crystal; symmetry; functional; result
Lu₅Au₂Te₂; Cmce; r2SCAN+rVV10; "interband ε2 (0.5 eV) 23; interband ε2 (0.75 eV) 19; interband ε2 (1 eV) 24; interband ε2 (1.25 eV) 26; interband ε2 (1.5 eV) 21; interband ε2 (2 eV) 14"
Nb3In; P4/mmm; DFT (r2SCAN); "interband ε2 (3 eV) 21; interband ε2 (5 eV) 12"
BaNiSb₂; Cmcm; r2SCAN+rVV10; "interband ε2 (3 eV) 9.5; interband ε2 (5 eV) 7.5"
Ca₂Zn₂Ga; Immm; DFT (r2SCAN); "interband ε2 (3 eV) 7.4; interband ε2 (5 eV) 5.1"
La2Rh5Ga4; Fmmm; DFT (r2SCAN); "interband ε2 (0.5 eV) 87; interband ε2 (0.75 eV) 73; interband ε2 (1 eV) 35; interband ε2 (1.25 eV) 25; interband ε2 (1.5 eV) 20; interband ε2 (2 eV) 16"
Mg₉InSn₂; P4/mmm; DFT (r2SCAN); "interband ε2 (0.5 eV) 45; interband ε2 (0.75 eV) 19; interband ε2 (1 eV) 26; interband ε2 (1.25 eV) 45; interband ε2 (1.5 eV) 32; interband ε2 (2 eV) 36"
BaPtCuBi₂; P2₁/m; r2SCAN+rVV10; "interband ε2 (3 eV) 13; interband ε2 (5 eV) 8.2"
Ta₅W₄Ru; P4/mmm; DFT (r2SCAN); "interband ε2 (3 eV) 18; interband ε2 (5 eV) 19"